Calculated properties

PBEsol + Boltzmann transport with a constant relaxation time run on Nb5B6 in #65, r2SCAN-relaxed structure, a < c < b (remark: the same calculation in r2SCAN missed its lab check on Hall coefficients for a constant mean free path) finished: normal Hall coefficient at 295 K (low field along a, negative for n-type conduction) = -5.88 ×10⁻¹⁰ m³/C, ordinary Hall coefficient R0 at 295 K in a weak field parallel to b (negative for electron-like carriers) = -2.49 ×10⁻¹⁰ m³/C, low-field ordinary RH (295 K, H ∥ c) = -1.09 ×10⁻¹⁰ m³/C, directional mean of the ordinary Hall coefficient for ωcτ ≪ 1 at 295 K (RH < 0 for electrons) = -3.15 ×10⁻¹⁰ m³/C
ωB97M-V//ωB97X-D3(BJ) run on MoO2⁻ + S dissociation channel of electron attachment to an isolated MoO2S molecule (remark: not checked against measurements) finished: thermochemical reaction threshold ΔE(0 K) = 1.92 eV
r2SCAN+rVV10 run on GaN(0001), with OH on three in four of the top Ga atoms and H2O on the rest, after adsorbing 3.8 HF per nm², 1.05 nm² cell (remark: a rebuilt layer, which a real surface needn't reach; the polar slab has an unscreened field; the starting surface has a lower form) finished: HOMO level of the slab's upper half relative to vacuum = -6.91 eV, E_LUMO − E_vac for the upper half of the slab = -3.70 eV
r²SCAN run on cobalt disilicide in #225, cubic fluorite, constant equitriaxial tension of 2 GPa plus stretching along [111], other σ components relaxed, Δσ and Δε taken from the equitriaxial state (remark: the structure may change to another form before the highest stress; past the first instability in r2SCAN) finished: volume change at 25% tensile strain = 12.2 %, volume change at 27.5% tensile strain = 13.6 %, volume change at 30% tensile strain = 15.0 %, volume change at 32.5% tensile strain = 16.1 %, volume change at 35% tensile strain = 17.1 %, volume change at 37.5% tensile strain = 17.4 %
HSE run on P≡O3 in place of •Si≡O3 near the {0001} 4H-SiC–SiO2 interface, 4.6 Å deep in amorphous SiO2 measured from interface 1, SiO2 on the (0001) Si face of 4H-SiC (remark: one site in one model; one charge is only metastable; this method missed its lab check) finished: (+1/0) charge transition level above the VBM of 4H-SiC = -0.22 eV
transition-state theory on r2SCAN+rVV10 run on Si(001)-(2×1), bare except at the reaction site, reaction H* + H* → H2(g) (recombinative desorption) at neighbouring atoms of two dimers in one row (Si-H and Si-H), surface cell area 2.36 nm² (remark: this method missed its lab check on barriers; a bare dimer is flat rather than buckled in some state; the reference surface relaxed to a lower form) finished: log10 of the rate constant in s⁻¹ at 400 °C = -2.6, log10 of the rate constant in s⁻¹ at 600 °C = 1.3, log10 of the rate constant in s⁻¹ at 800 °C = 3.7, log10 of the rate constant in s⁻¹ at 1000 °C = 5.3
r²SCAN run on amorphous In-Ga-Zn-O (In:Ga:Zn = 4:2:3), O atom (bonded to 1 In, 2 Ga and 1 Zn; 3.05 Å from the defect) at an O vacancy (charge 0; the missing O was bonded to 2 In and 2 Ga; nearest metals Ga at 1.5 Å, Ga at 1.9 Å, In at 2.4 Å, In at 2.5 Å and Zn at 3.5 Å) (remark: such values missed their lab check; a learned potential made the glass; it may ionize in a larger cell) finished: C_Q(¹⁷O) = -3.27 MHz, electric-field-gradient (EFG) asymmetry η = 0.55
r²SCAN run on carbon in #227, strained along the (111) plane normal, no lateral cell relaxation (remark: on a k-mesh that may miss the band edges) finished: calculated bandgap under a tensile strain of 12.8% = 1.19 eV, calculated bandgap under a tensile strain of 13.5% = 0.77 eV, calculated bandgap under a tensile strain of 14.2% = 0.32 eV, calculated bandgap under a tensile strain of 15% = 0.15 eV
PBE0-D3(BJ)/SMD//B3LYP-D4 with 12 explicit outer waters run on reaction [In(H2O)6]³⁺ + C3H5O3⁻ ⇌ [In(C3H5O3)(H2O)4]²⁺ + 2 H2O in aqueous solution, ligand, in any protonation state: L-lactate (remark: the same calculation in ωB97M-V/SMD missed its lab check; the method's mean absolute error on like measurements is 2.2 log units) finished: log10 of the stability constant at 25 °C = 5.9
r2SCAN+rVV10 on rescaled r2SCAN geometries run on vanadium(III) nitride in #187 finished: formation energy = -1.42 eV/atom; vs measured: VN (Fm-3m): formation enthalpy = -217.2 kJ/mol (298 K)
rev-vdW-DF2//r2SCAN+rVV10 run on bare Co(0001), reaction MoO2Cl2 → MoO2Cl* + Cl* at a full inhibitor layer of (dimethylamino)trimethylsilane (bound by SiMe3(NMe2) → SiC5H14N* + ½ H2; 2.0 per nm²), 1.47 nm² cell (remark: not checked against measurements) finished: reaction energy with the products still adsorbed, referenced to the separated reactants = -2.69 eV
ωB97M-V//ωB97X-D3(BJ) run on gaseous RhI2, name: rhodium diiodide finished: contribution of rhodium 4d atomic orbitals to the molecular orbital holding the excess electron in the relaxed anion = 62 %, contribution of rhodium 5s atomic orbitals to the molecular orbital holding the excess electron in the relaxed anion = 23 %, contribution of iodine 5p atomic orbitals to the molecular orbital holding the excess electron in the relaxed anion = 13 %, excess-electron orbital RMS radius (optimised anion) = 1.6 angstrom
HSE06 ΔSCF on r2SCAN+rVV10 geometries run on hydroxylated (-111) face of monoclinic-phase ZrO2 bearing 4.5 bridging OH groups per square nanometer, O atom (bonded to C, and to Zr of the surface) of intact adsorbed acetic acid, areal coverage of 0.75 per square nanometer (remark: its lab check passed, but had no case like this; at best metastable, as a reacted form is lower; a bond of the surface opens) finished: EB(O 1s) (adsorbate-free surface E_vac = 0, calibrated to one experimental line) = 536.82 eV, XPS chemical shift of O 1s from the substrate component = 2.19 eV
HSE run on Hf0.5Zr0.5O2:(Ta,N) in the polar Pca2₁ phase, 6.25% cation-site Ta and 3.12% anion-site N, at zero stress, single quasirandom Hf15Zr15Ta2O62N2 supercell without domain walls, tensor axes: 1 long axis, 3 along P (P = 0 in fluorite) (remark: not checked against measurements) finished: elastic stiffness constant C11 = 363 GPa, elastic stiffness constant C22 = 419 GPa, elastic stiffness constant C33 = 414 GPa, elastic stiffness constant C23 = 135 GPa, elastic stiffness constant C13 = 102 GPa, elastic stiffness constant C12 = 137 GPa
ωB97X-D3(BJ) run on vapor-phase SiH2 insertion into a bond of In(CH3)3 producing In(SiH2CH3)(CH3)2 finished: In Hirshfeld charge (product) = 0.49 e, Si Hirshfeld charge (product) = 0.14 e
r2SCAN+rVV10 run on wurtzite ZnO with 2.08% uncompensated vacancies on the oxygen sublattice, no applied stress, Zn48O47 supercell, polarization reversed uniformly by way of the layered hexagonal phase (remark: this method missed its lab check; real films switch at far lower fields) finished: intrinsic switching field from the maximum slope of the energy path, forward = 18.5 MV/cm, ideal coercive field from the steepest point of the switching energy profile, backward = 18.5 MV/cm
dielectric-dependent range-separated hybrid r2SCAN run on Nb on Zr's site in free-standing monolayer 1T-ZrSe2 (remark: such values missed their lab check) finished: donor level (1+/0) above Ev = 0.82 eV, donor level (1+/0) below Ec = 1.00 eV, absolute (+1/0) transition level (vacuum level = 0) = -5.68 eV, acceptor level (0/1−) above Ev = 1.25 eV, acceptor level (0/1−) below Ec = 0.57 eV, absolute (0/-1) transition level (vacuum level = 0) = -5.25 eV
r²SCAN run on amorphous In-Ga-Zn-O (In:Ga:Zn = 2:3:1), O atom (bonded to 3 Ga; 3.04 Å from the defect) at an O vacancy (charge 0; the missing O was bonded to 1 In and 2 Ga; nearest metals Ga at 1.5 Å, Ga at 1.5 Å, In at 2.3 Å, Ga at 2.7 Å and Ga at 3.5 Å) (remark: such values missed their lab check; a learned potential made the glass) finished: C_Q(¹⁷O) = 4.32 MHz, electric-field-gradient (EFG) asymmetry η = 0.88
HSE run on a Si dangling bond (backed by two Si and one O) near the interface of HfO2/SiO2 on Si(001), 0.6 Å into the Si from interface 1, the upper (001) face of Si against SiO2, total charge 0, reaction: Si-F + H2O → Si-OH + HF (remark: one path at one site in one model; not checked against measurements) finished: activation energy of the forward reaction = 1.27 eV, reverse energy barrier = 2.86 eV, energy of the final state relative to the initial state = -1.59 eV
HSE06 on r2SCAN geometries run on a-InGaO (In:Ga = 1:1), Ga atom (with a share of the trapped electrons; neighbours O at 1.90, 1.90, 2.02 and 2.18 Å; nearest metal In at 2.65 Å; 1.71 Å from the defect) at an O vacancy holding one H (charge -1; as H on metal; the missing O was bonded to 1 In and 2 Ga; nearest metals In at 1.5 Å, Ga at 1.7 Å, Ga at 2.7 Å, Ga at 3.5 Å and In at 3.7 Å) (remark: such values missed their lab check; a learned potential made the glass; metals trap two of the electrons, and in HSE06 such forms are almost never as stable as charge +1) finished: quadrupole interaction constant C_Q of the ⁷¹Ga nucleus = 12.7 MHz, electric-field-gradient (EFG) asymmetry η = 0.41
optB88-vdW//r2SCAN+rVV10 run on clean Ru(0001) surface, MoF6 adsorbed, 1.01 nm² surface unit cell (remark: not checked against measurements) finished: molecular adsorption energy (negative if bound) = -1.60 eV
ωB97M-V//ωB97X-D3(BJ) run on the gas-phase dissociation HfCl3(NHMe)⁻ → HfCl3⁻ + NHMe (remark: not checked against measurements) finished: dissociation energy at 0 K = 3.72 eV
transition-state theory on rev-vdW-DF2//r2SCAN+rVV10 run on amorphous SiO2 with 4.1 OH/nm², reaction O-H* + RuCp2 → O-Ru(C5H5)* + CpH (RuCp2 = bis(cyclopentadienyl)ruthenium) at a full inhibitor layer of butylphosphonic acid (bound by BuPO3H2 + OH* → PC4H10O3* + H2O; 3.4 per nm²), less one molecule per cell,, 1.45 nm² supercell, gas pressure 10 Pa (remark: not checked against measurements; an unconfirmed saddle; one patch of a glass that a learned potential made; the separated products may be too high; the slab has a lower form; with estimated vibrations) finished: log10 of net reaction events per site per second at 150 °C, disregarding competing reactions = -19.4, log10 of net reaction events per site per second at 250 °C, disregarding competing reactions = -15.6, log10 of net reaction events per site per second at 350 °C, disregarding competing reactions = -13.2
r²SCAN run on ZnInGaO4 in R3m, Be on Ga's site finished: nearest-neighbor Be-O distance (charge state +1) = 1.62 angstrom, displacement of Be from the lattice site in charge state +1 = 0.39 angstrom, nearest-neighbor Be-O distance (charge state 0) = 1.61 angstrom, displacement of Be from the lattice site in charge state 0 = 0.42 angstrom, nearest-neighbor Be-O distance (charge state -1) = 1.62 angstrom, displacement of Be from the lattice site in charge state -1 = 0.39 angstrom